{"compound": "Ta at the Σ5 (210)[001] symmetric tilt grain boundary in fcc Ir", "system": "substituting on the most open Ir site, one solute atom per 0.83 nm²", "method": "r2SCAN", "remark": "this method missed its lab check", "E_seg relative to a substitutional site in bulk Ir (negative if bound) [eV]": -0.09}